First-principles data

V2MnIr3 [Cmmm, No. 65] | r2SCAN meta-GGA | volume: 13.7 Å³ per atom
SrCu2Al2 [P4/nmm, No. 129] | r2SCAN meta-GGA | ⟨V_Bader⟩(Sr): 18.5 Å^3 | ⟨V_Bader⟩(Cu): 24.3 Å^3 | ⟨V_Bader⟩(Al): 14.5 Å^3
Mn2Se3 [R-3m] | r2SCAN+rVV10 | CIELAB lightness L*: 67 | color coordinate a*: 9 | CIELAB b*: 12 | C*: 15
SmCu2Ge2 [I4/mmm] | r2SCAN meta-GGA | N(EF): 0.24 per eV per atom
La3Co2Al3 [C2/m, No. 12] | r2SCAN meta-GGA | imaginary part of the dielectric constant due to interband transitions at 0.5 eV: 55 | imaginary part of the dielectric constant due to interband transitions at 0.75 eV: 47 | imaginary part of the dielectric constant due to interband transitions at 1 eV: 38 | imaginary part of the dielectric constant due to interband transitions at 1.25 eV: 31 | imaginary part of the dielectric constant due to interband transitions at 1.5 eV: 24 | imaginary part of the dielectric constant due to interband transitions at 2 eV: 23
Y2CO [R-3m, No. 166] | r2SCAN meta-GGA | magnitude of the O quadrupole coupling constant: 0.933 MHz | highest pure quadrupole resonance frequency of oxygen: 0.280 MHz
Sc2MgTiN [P4/mmm] | r2SCAN meta-GGA | CIELAB lightness L*: 75 | color coordinate a*: -4 | CIELAB b*: 5 | C*: 6
SrMg2Al9 [R-3m] | r2SCAN meta-GGA | unscreened free-carrier plasma energy ħω_p: 6.08 eV | minimum principal-axis bare plasma energy ħω_p,min: 5.81 eV | first (lowest) plasmon energy: 13.69 eV | plasmonic figure of merit −ε′/ε″ at 633 nm: 0.91 | solar absorptance of an opaque sample: 19 % | luminous transmittance of a 10 nm thick film: 14 %
Ac2Ni2Se [R-3m, No. 166] | r2SCAN+rVV10 | Ac 6d orbital occupancy per atom: 2.2 | Ac 5f orbital occupancy per atom: 0.4 | actinium 5f band centre (filled states only, Fermi level at zero): -2.53 eV | Ni 3d orbital occupancy per atom: 8.8 | nickel 3d band centre (filled states only, Fermi level at zero): -1.90 eV | Se 4p orbital occupancy per atom: 4.5
Ta2V3Cr [R-3m] | r2SCAN meta-GGA | plasma frequency ωp: 3.25 eV | root-mean-square Fermi velocity: 3.93 ×10⁵ m/s | product of electrical resistivity ρ and carrier mean free path λ: 20.7 ×10⁻¹⁶ Ω m² | plasma frequency along the direction where it is lowest: 3.15 eV | max. plasma freq.: 3.45 eV | resistivity × MFP along the best axis: 18.5 ×10⁻¹⁶ Ω m²
Na2MoReO6 [P2_1/c, No. 14] | HSE06 hybrid DFT | calculated minimum direct band gap: 0.64 eV
RbAlW2O8 [P-3m1, No. 164] | r2SCAN meta-GGA | ⟨V_Bader⟩(Rb): 25.2 Å^3 | ⟨V_Bader⟩(Al): 3.2 Å^3 | ⟨V_Bader⟩(W): 12.1 Å^3 | ⟨V_Bader⟩(O): 17.7 Å^3